When a substitutional Sb impurity at the N site (Sb(N)) in w-AlN (μ_tot(q = +4) = 0 μB, μ_tot(q = +3) = 1 μB, q = +3 in a metastable atomic configuration) is calculated with HISS (remark: one charge is never the lowest (negative U); the spin is unsure; a lower electronic state was found; an unsure charge correction; such barriers missed their lab check, and real ones can be far lower), the classical hole-capture energy barrier from the crossing of the configuration-coordinate curves, initial charge +3 is 0.02 eV and the non-radiative hole-capture barrier by Marcus theory, starting from charge state +3 is 0.05 eV.

When a substitutional N impurity at the O site neighboring a substitutional Mg impurity at the Zn site (N(O)–Mg(Zn)) in InGaZnO4 (P2/m) (cation-ordered structure, O site coordinated by 2 Ga + 2 Zn, average distance 1.99 Å, total magnetic moment 2 μB for q = +3 and 1 μB for q = +2, metastable configuration for q = +3) is calculated with DD-r²SCAN (remark: one charge is never the lowest (negative U); the pair isn't bound at some charges; such barriers missed their lab check, and real ones can be far lower), the classical electron-capture energy barrier from the crossing of the configuration-coordinate curves, initial charge +3 is 0.17 eV, the Marcus barrier for electron capture in charge state +3 is 0.20 eV, the classical hole-capture energy barrier from the crossing of the configuration-coordinate curves, initial charge +2 is 0.00 eV and the non-radiative hole-capture barrier by Marcus theory, starting from charge state +2 is 0.00 eV.

We ran HISS on Zn on Si's site next to interstitial Cr in diamond cubic Si (Fd-3m) (net spin 3 μB at charge +1 and 4 μB at charge 0) (remark: from an extrapolated curve; such barriers missed their lab check, and real ones can be far lower) and found that its classical electron-capture energy barrier from the crossing of the configuration-coordinate curves, initial charge +1 is 1.41 eV.

We ran r²SCAN on a substitutional Sb impurity at the Zn site (Sb(Zn)) in wurtzite ZnO (μ_tot(q = +3) = 0 μB, μ_tot(q = +2) = 1 μB, q = +2 in a metastable atomic configuration) (remark: one charge is never the lowest (negative U); from an extrapolated curve; such barriers missed their lab check, and real ones can be far lower) and found that its classical electron-capture energy barrier from the crossing of the configuration-coordinate curves, initial charge +3 is 0.00 eV, its Marcus barrier for electron capture in charge state +3 is 0.01 eV and its non-radiative hole-capture barrier by Marcus theory, starting from charge state +2 is 0.01 eV.

We ran HSE06 on a missing Si atom neighboring a substitutional P impurity at the Ge site (V(Si)–P(Ge)) in zinc-blende Si0.5Ge0.5 (ordered-alloy cell, N↑ − N↓ equivalent to 0 μB with defect charge +1 and 1 μB with defect charge 0) (remark: from an extrapolated curve; such barriers missed their lab check, and real ones can be far lower) and found that its classical electron-capture energy barrier from the crossing of the configuration-coordinate curves, initial charge +1 is 1.36 eV.

When S on O's site next to interstitial H in alpha-quartz SiO2 (P3221) (net spin 1 μB at charge +2 and 0 μB at charge +1, in a metastable form at charge +1) is calculated with HSE06 (remark: the same atoms are lower as another defect; the pair isn't bound at some charges; such barriers missed their lab check, and real ones can be far lower), the classical hole-capture energy barrier from the crossing of the configuration-coordinate curves, initial charge +1 is 0.17 eV and the non-radiative hole-capture barrier by Marcus theory, starting from charge state +1 is 0.17 eV.

We ran DD-r²SCAN on Mg on Ga's site next to a vacancy of N in wurtzite GaN (P63mc) (net spin 1 μB at charge +1 and 0 μB at charge 0) (remark: one charge is never the lowest (negative U); from an extrapolated curve; such barriers missed their lab check, and real ones can be far lower) and found that its classical hole-capture energy barrier from the crossing of the configuration-coordinate curves, initial charge 0 is 0.01 eV.

When C on O's site next to interstitial H in HfZrO4 (Pc) (on the O site with 2 Hf + 2 Zr neighbours at a mean 2.19 Å, net spin 1 μB at charge -2 and 0 μB at charge -3, in a metastable form at charge -2) is calculated with HISS (remark: one charge is never the lowest (negative U); the host also self-traps holes; from an extrapolated curve; such barriers missed their lab check, and real ones can be far lower), the classical hole-capture energy barrier from the crossing of the configuration-coordinate curves, initial charge -3 is 2.00 eV.